Calculated properties

Task: estimate the scalar-relativistic r²SCAN result for an isolated system of one neutral nitrogen atom and one neutral titanium atom (for the lowest-energy unrestricted determinant found).
Answer: number of spin-up minus spin-down electrons with the atoms 0.35 Å apart 1, number of spin-up minus spin-down electrons with the atoms 0.4 Å apart 1, number of spin-up minus spin-down electrons with the atoms 0.45 Å apart 3, number of spin-up minus spin-down electrons with the atoms 0.5 Å apart 3, number of spin-up minus spin-down electrons with the atoms 0.6 Å apart 3 and number of spin-up minus spin-down electrons with the atoms 0.7 Å apart 3

Task: estimate the hybrid DFT (HSE06) result for interstitial As in diamond cubic Si [Fd-3m] (remark: a lower state may be missing; this method missed its lab check).
Answer: transition level ε(+1/0) measured from the VBM 0.55 eV, transition level ε(+1/0) measured down from the CBM 0.59 eV, transition level ε(0/−1) measured from the VBM 0.91 eV and transition level ε(0/−1) measured down from the CBM 0.23 eV